Calculated properties

monoclinic C10H16Cl4Se [C2/c] / r2SCAN+rVV10 / C 2p PDOS per atom integrated over occupied states: 3.2 / H 1s PDOS per atom integrated over occupied states: 0.7 / VBM-referenced center of mass of the occupied H 1s partial DOS: -4.48 eV / Se 4p PDOS per atom integrated over occupied states: 3.4 / Cl 3p PDOS per atom integrated over occupied states: 5.3 / VBM-referenced center of mass of the occupied Cl 3p partial DOS: -1.51 eV
rhombohedral BiAuS2 [R-3m] / r2SCAN+rVV10 / shear elastic modulus: 7.0 GPa / Young's modulus: 20.3 GPa / Poisson's ratio: 0.44 / density: 6.97 g cm⁻³ / hydrostatic bulk modulus: 43.8 GPa / universal anisotropic index: 21
orthorhombic Sc4Ga3Sn [Pmm2] / DFT-r2SCAN / reflectivity (450 nm): 43 % / reflectivity (550 nm): 45 % / reflectivity (633 nm): 48 % / reflectivity (650 nm): 48 %
orthorhombic HfCrGe [Pnma] / DFT-r2SCAN / shortest Cr–Ge bond length: 2.55 Å / shortest Hf–Ge bond length: 2.73 Å